{"formula": "clean InAs(001)-β2(2×4)", "case": "neutral Zn atom on In's site, 2.96 nm² slab cell", "xc": "HSE06-D3(BJ)//r2SCAN+rVV10", "remark": "r2SCAN+rVV10 missed its lab check; a carrier lies partly on the slab's underside; its electronic state is in doubt; may include the trapping of the dopant's carrier", "sixth-to-second-layer segregation energy for the fourfold site, negative if favorable [eV]": 0.04, "ΔE_seg from atomic layer 6 to a threefold site of atomic layer 2 (top layer = 1), negative if favourable [eV]": -0.37, "segregation energy from the sixth to the fourth atomic layer, negative if favourable [eV]": -0.27}